Simulation summary

Compound & Space group & Case & Functional & Energy relative to the unstrained cell [meV/atom] & Uniaxial stress, positive in tension [GPa] \\
\hline
Al$_{4}$GaN$_{2}$P$_{3}$ & I-4m2 & +1% uniaxial strain along [001] & r²SCAN & 0.448 & 0.955 \\